First-principles data

r2SCAN gives an O atom (bonded to 2 In and 1 Ga; 3.69 Å from the defect) at interstitial H (charge -1; as a hydroxyl; nearest metals Zn at 2.5 Å, In at 2.5 Å, In at 2.6 Å, Zn at 2.6 Å and In at 3.6 Å) in low-density a-InGaZnO4 (ρ = 5.24 g/cm³) (remark: not checked against measurements; a learned potential made the glass; metals trap two of the electrons, and in HSE06 such forms are almost never as stable as charge +1; includes a lasting rearrangement of the glass; without the cell's charged background, about 0.2 eV higher per unit of positive charge; with the core hole its sign may differ) an initial-state oxygen 1s core-electron binding energy minus its mean value in the film without defects of 0.34 eV and an initial-state ΔBE(O 1s) vs. the same atom without the defect of 0.15 eV.